We ran PBEsol on TiO2 with a rutile-type crystal structure ((100) film clamped to the lattice of RhO2, space group Pnn2) (remark: not checked against measurements) and found that its energy cost of straining the stress-free cell is 65.4 meV per formula unit, its mean in-plane stress σ_∥ (tension positive) is 4.4 GPa, its in-plane strain imposed via the basal lattice parameter (positive = tensile) is -2.74 % and its in-plane strain imposed via lattice parameter c (positive = tensile) is 4.78 %. When CaTiO3 with the perovskite structure ((001) film at +1% biaxial strain, space group P21) is calculated with LDA (remark: not checked against measurements; its symmetry isn't settled), the energy cost of straining the stress-free cell is 15.1 meV per formula unit and the mean in-plane stress σ_∥ (tension positive) is 4.1 GPa. When anatase-structured TiO2 ((101) film at -3% biaxial strain, space group C2/m) is calculated with LDA (remark: not checked against measurements), the energy cost of straining the stress-free cell is 53.7 meV per formula unit and the mean in-plane stress σ_∥ (tension positive) is -8.2 GPa. When perovskite SrTiO3 with 1 Sr replaced by Ba in a supercell of 4 formula units ((001) film at 0% biaxial strain, space group Pm) is calculated with LDA (remark: not checked against measurements; for one orientation of the dopants; its symmetry isn't settled), the energy cost of straining the stress-free cell is 0.0 meV per formula unit and the mean in-plane stress σ_∥ (tension positive) is -0.1 GPa. We ran r²SCAN+rVV10 on Ruddlesden-Popper Sr2TiO4 ((001) film at +1% biaxial strain, space group I4/mmm) (remark: not checked against measurements) and found that its energy cost of straining the stress-free cell is 16.6 meV per formula unit and its mean in-plane stress σ_∥ (tension positive) is 2.7 GPa. When perovskite SrTiO3 with 1 Ti replaced by Hf in a supercell of 4 formula units ((110) film at -2% biaxial strain, space group P1) is calculated with PBEsol (remark: not checked against measurements; for one orientation of the dopants), the energy cost of straining the stress-free cell is 57.2 meV per formula unit and the mean in-plane stress σ_∥ (tension positive) is -6.7 GPa. We ran LDA on a rutile cell of 8 TiO2 formula units in which 1 Al and 1 Ta occupy Ti sites (lowest arrangement found, (110) film clamped to the lattice of RuO2, space group Cm) (remark: not checked against measurements; for one orientation of the dopants) and found that its energy cost of straining the stress-free cell is 86.2 meV per formula unit, its mean in-plane stress σ_∥ (tension positive) is 6.0 GPa, its in-plane strain imposed via the basal lattice parameter (positive = tensile) is -2.65 % and its in-plane strain imposed via lattice parameter c (positive = tensile) is 5.07 %. We ran r²SCAN+rVV10 on rutile TiO2 with 2 Ga_Ti and 1 V_O per 8-f.u. cell (lowest arrangement found, (110) film clamped to the lattice of MoO2, space group P1) (remark: not checked against measurements; for one orientation of the dopants) and found that its energy cost of straining the stress-free cell is 192.6 meV per formula unit, its mean in-plane stress σ_∥ (tension positive) is -6.1 GPa, its in-plane strain imposed via the basal lattice parameter (positive = tensile) is 5.84 % and its in-plane strain imposed via lattice parameter c (positive = tensile) is -6.49 %. When rutile TiO2 ((001) film clamped to the lattice of RuO2, space group P42/mnm) is calculated with r²SCAN+rVV10 (remark: not checked against measurements), the energy cost of straining the stress-free cell is 52.5 meV per formula unit, the mean in-plane stress σ_∥ (tension positive) is -11.0 GPa and the biaxial strain (positive = tensile) is -2.57 %. When rutile TiO2 with 2 La for Ti and 1 O vacancy in 8 formula units (lowest arrangement found, (001) film at +2% biaxial strain, space group P1) is calculated with PBEsol (remark: not checked against measurements; the rutile cell is partly reconstructed), the energy cost of straining the stress-free cell is 17.5 meV per formula unit and the mean in-plane stress σ_∥ (tension positive) is 3.7 GPa. We ran r²SCAN+rVV10 on perovskite SrTiO3 with 1 Ti replaced by Zr in a supercell of 4 formula units ((001) film clamped to the lattice of SrVO3, space group P4) (remark: not checked against measurements; for one orientation of the dopants) and found that its energy cost of straining the stress-free cell is 97.2 meV per formula unit, its mean in-plane stress σ_∥ (tension positive) is -9.4 GPa and its biaxial strain (positive = tensile) is -3.41 %. We ran r²SCAN+rVV10 on Sr5Ti4O13 in the Ruddlesden-Popper structure ((001) film at 0% biaxial strain, space group Ccce) (remark: not checked against measurements) and found that its energy cost of straining the stress-free cell is 0.0 meV per formula unit and its mean in-plane stress σ_∥ (tension positive) is 0.0 GPa. When perovskite SrTiO3 ((001) film clamped to the lattice of SrRuO3, space group Cc) is calculated with PBEsol (remark: not checked against measurements; its symmetry isn't settled), the energy cost of straining the stress-free cell is -0.1 meV per formula unit, the mean in-plane stress σ_∥ (tension positive) is 0.3 GPa and the biaxial strain (positive = tensile) is 0.19 %. When SrTiO3 with the perovskite structure ((111) film at +2% biaxial strain, space group Cc) is calculated with r²SCAN+rVV10 (remark: not checked against measurements; functionals give different space groups), the energy cost of straining the stress-free cell is 48.2 meV per formula unit and the mean in-plane stress σ_∥ (tension positive) is 6.3 GPa. When CaHfO3 with the perovskite structure ((110) film at +2% biaxial strain, space group Pnma) is calculated with LDA (remark: not checked against measurements), the energy cost of straining the stress-free cell is 26.1 meV per formula unit and the mean in-plane stress σ_∥ (tension positive) is 3.7 GPa. When LaScO3 with the perovskite structure ((001) film at +2% biaxial strain, space group P21/m) is calculated with LDA (remark: not checked against measurements), the energy cost of straining the stress-free cell is 51.6 meV per formula unit and the mean in-plane stress σ_∥ (tension positive) is 6.0 GPa. We ran LDA on Ruddlesden-Popper Ba2ZrO4 ((001) film at +2% biaxial strain, space group P42/ncm) (remark: not checked against measurements) and found that its energy cost of straining the stress-free cell is 61.2 meV per formula unit and its mean in-plane stress σ_∥ (tension positive) is 4.1 GPa. We ran PBEsol on KTaO3 with the perovskite structure ((001) film at -3% biaxial strain, space group P4mm) (remark: not checked against measurements; functionals give different space groups) and found that its energy cost of straining the stress-free cell is 165.9 meV per formula unit and its mean in-plane stress σ_∥ (tension positive) is -13.2 GPa. We ran r²SCAN+rVV10 on perovskite SrTiO3 with 1 La for Sr and 1 Al for Ti in 4 formula units (lowest arrangement found, (001) film at -1% biaxial strain, space group P2) (remark: not checked against measurements; for one orientation of the dopants) and found that its energy cost of straining the stress-free cell is 5.4 meV per formula unit and its mean in-plane stress σ_∥ (tension positive) is -2.3 GPa. We ran PBEsol on TiO2 with a rutile-type crystal structure ((111) film strained 50% of the way to the lattice of IrO2, space group C2/m) (remark: not checked against measurements) and found that its energy cost of straining the stress-free cell is 7.4 meV per formula unit, its mean in-plane stress σ_∥ (tension positive) is -1.2 GPa, its in-plane strain imposed via the basal lattice parameter (positive = tensile) is -1.31 % and its in-plane strain imposed via lattice parameter c (positive = tensile) is 3.66 %. When rutile TiO2 with 2 Sc_Ti and 1 V_O per 8-f.u. cell (lowest arrangement found, (101) film clamped to the lattice of IrO2, space group P1) is calculated with r²SCAN+rVV10 (remark: not checked against measurements), the energy cost of straining the stress-free cell is 35.8 meV per formula unit, the mean in-plane stress σ_∥ (tension positive) is -7.5 GPa, the in-plane strain imposed via the basal lattice parameter (positive = tensile) is -3.52 % and the in-plane strain imposed via lattice parameter c (positive = tensile) is 3.47 %. We ran r²SCAN+rVV10 on Sr2TiO4 in the Ruddlesden-Popper structure ((001) film clamped to the lattice of LaNiO3, space group I4/mmm) (remark: not checked against measurements) and found that its energy cost of straining the stress-free cell is 59.5 meV per formula unit, its mean in-plane stress σ_∥ (tension positive) is -5.8 GPa and its biaxial strain (positive = tensile) is -1.81 %. When Be-doped rock-salt MgO (2 Be replacing Mg in 16 formula units) (one quasi-random cell, (111) film clamped to the lattice of NbN, space group P1) is calculated with PBEsol (remark: not checked against measurements), the energy cost of straining the stress-free cell is 71.9 meV per formula unit, the mean in-plane stress σ_∥ (tension positive) is 12.5 GPa and the biaxial strain (positive = tensile) is 4.58 %. We ran r²SCAN+rVV10 on Be-doped rock-salt MgO (4 Be replacing Mg in 16 formula units) (one quasi-random cell, (001) film at +2% biaxial strain, space group P1) (remark: not checked against measurements) and found that its energy cost of straining the stress-free cell is 11.4 meV per formula unit and its mean in-plane stress σ_∥ (tension positive) is 4.9 GPa.